Calculated properties

1. ordered Sc0.125Ga0.125Al0.75N (Pm, monoclinic), neutral nitrogen vacancy (VN) (site 2 of 8), 32-atom cell, from the pure elements: r2SCAN meta-GGA E_form 3.97 eV
2. Bi2GaY6 (P31m, trigonal), lutetium replacing yttrium (LuY) (11-fold site), 1 in 18: TM density of states within about 0.4 eV of the Fermi energy 1.333 states/eV per atom
3. Fe9Mo2Sc (R-3m, rhombohedral), neutral scandium-on-molybdenum antisite (ScMo), 36-atom cell: GGA-PBEsol mean outward relaxation of the nearest neighbours around the defect 0.037 Å, largest atomic shift in the host crystal 0.065 Å
4. AlInTe3 (R3m, rhombohedral): r2SCAN meta-GGA density of states within about 0.2 eV of the Fermi energy 0.225 states/eV per atom
5. Sn2Ga3PtY3 (P31m, trigonal), neutral interstitial carbon (C_i), 27-atom cell: MS-PBEl density of states within about 0.4 eV of the Fermi energy 0.407 states/eV per atom
6. ZnCoSb (F-43m, cubic), neutral antimony interstitial (Sb_i), 24-atom cell, from the pure elements: r²SCAN+rVV10 (remark: doubtful: it includes the strain energy of another functional's geometry) E_form 1.58 eV
7. Ag5Pt7 (C2/m, monoclinic), (001) surface, 13.7 Å film: r2SCAN meta-GGA γ_surf 1.35 J/m2
8. W11NbTa4Ge4Si28 (I4mm, tetragonal): r2SCAN meta-GGA lattice constant a 9.171 Å, unit-cell edge length c 15.91 Å
9. Pd4Ni3La2 (Fmmm, orthorhombic): MACE-MPA-0 (machine-learned potential) average volume per atom 17.5 Å³ per atom
10. Mo4Te5Se2S, sheet: HSE06 hybrid DFT average distance from each atom to its closest neighbor 2.548 Å, out-of-plane distance between the outermost atoms 3.762 Å, lattice constant a 6.797 Å, unit-cell edge length b 11.75 Å, mean S–neighbor distance (3 nearest neighbors) 2.391 Å, mean Te–neighbor distance (3 nearest neighbors) 2.700 Å
11. HfZn2O4 (Imma, orthorhombic), neutral hafnium vacancy (VHf), 28-atom cell: r2SCAN meta-GGA (remark: doubtful) maximum local spin moment 0.743 μ_B
12. Al2Ga3NP4 (Cm, monoclinic), (010) surface, 5.6 Å film: HISS electron affinity 4.58 eV